- Ru substituting for Ni at the coincidence interface of NiAl(110) with bcc Ta(110), Ni-site substitution (most open site), one solute atom every 0.70 nm², 2:3 lattice match of surface cells, rotated 0°, Ta under 0.1% and 0.1% strain: r2SCAN meta-GGA (remark: not checked against measurements; an idealized interface, with no sites tried inside the Ta) solute segregation energy, referenced to a substitutional site in bulk NiAl (negative values favour segregation) -0.17 eV
- W substituting for Ni at the Σ5 (310)[001] symmetric tilt grain boundary in NiAl with the CsCl structure, Ni substitutional site, 2.0 Å off the boundary plane, 1 solute/0.78 nm²: r2SCAN meta-GGA (remark: not checked against measurements) solute segregation energy, referenced to a substitutional site in bulk NiAl (negative values favour segregation) -0.44 eV
- atom of tantalum replacing aluminum at the coincidence interface joining the (110) face of NiAl to the (0001) face of ruthenium, A = 0.93 nm² per solute, coincidence lattice of 8:15 surface meshes, azimuthal rotation 30°, Ru strained by -0.2% and -2.2%: RPBE (remark: not checked against measurements; an idealized interface, with no sites tried inside the Ru) energy of the solute at its most stable segregation site minus that on a substitutional site in bulk NiAl -0.49 eV
- W replacing Al at the coincidence-site interface joining the (110) face of NiAl to the N-terminated (000-1) face of wurtzite AlN, on the most strongly compressed Al site, 0.93 nm²/solute, 8:11 matched surface cells, rotated 12.4°, AlN strained by 3.7%/-2.7%: r2SCAN meta-GGA (remark: not checked against measurements; an idealized interface, with no sites tried inside the AlN) solute segregation energy, referenced to a substitutional site in bulk NiAl (negative values favour segregation) -0.09 eV
- Ru replacing Al at the coincidence heterointerface of NiAl(110) and the Si-terminated (111) face of 3C-SiC, one solute per 1.16 nm² of interface, lattice-matched at 10:14 surface cells with a 10.9° twist, mismatch strain of 1.4% and -0.6% taken up by SiC: RPBE (remark: not checked against measurements; an idealized interface, with no sites tried inside the SiC) energy of the solute at its most stable segregation site minus that on a substitutional site in bulk NiAl -0.60 eV